Calculated properties

SrPbBr4 in P4/nmm by PET-MAD-S 1.6+D3(BJ) (machine-learned potential) => volume 32 Å³/atom
Sn3Si in P-4m2, +1.6% [110] uniaxial strain by PBEsol+D3(BJ) => theoretical band gap 0.0 eV
NbW2MoSe8 in Pmm2, -2.4% [001] uniaxial strain by GFN1-xTB (tight binding) => volume 18 Å³/atom
Zr3CN2 in Immm by CHGNet 0.3.0 (machine-learned potential) => volume 13 Å³/atom
InGaSb2 in P3m1 by DFT (PBEsol) (remark: doubtful) => shear modulus (Hill average) 24.12 GPa, Young's modulus (Hill average) 61.58 GPa, elastic constant C11 79.73 GPa, elastic constant C12 30.93 GPa, elastic constant C13 23.56 GPa, elastic constant C33 98.45 GPa
AuPdSn2 in P-3m1 by DFT (PBE) => lowest optical phonon at the zone centre (negative if imaginary) 66.73 cm⁻¹
rock-salt zinc monoxide, +1.5% biaxial strain parallel to (001) by HSE06@PBE => theoretical band gap 2.3 eV; vs experimental value: unstrained ZnO (hexagonal): band gap = 3.3 eV (298 K, direct, approximate)
HgMnGaF6 in P321 by r2SCAN meta-GGA => largest spin moment on one atom 4.640 μB
nitratine (nitrate of soda) in R-3c, -1% [11-20] uniaxial strain by DFT (PBE) (remark: doubtful) => hole mass (harmonic mean over directions) 6.904 m_e
Mn2NiSi in F-43m, keeping the Mn2RuSi lattice by r2SCAN meta-GGA => theoretical band gap 0.0 eV
In2AsP in P-4m2, +1% [001] uniaxial strain by DFT (PBE) => mean transverse strain -0.341 %
Sr2HfTiO6 in Amm2 by r2SCAN meta-GGA => mean electron mass 2.69 m_e
PbMnSe2 in I41/amd by r2SCAN+rVV10 => net moment 0.0 μB/atom
BaCaZr2O6 in P4/mmm by PET-OMAD-S (machine-learned potential) => energy relative to the Amm2 structure 21.51 meV/atom
Sc2Ge2Se5 in P-3m1 by rev-vdW-DF2 => volume 23 Å³/atom
WMo2S6 in P3m1, +2% uniaxial strain along [11-20] by PBE+D3(BJ) (remark: doubtful) => mean electron mass 0.69 m_e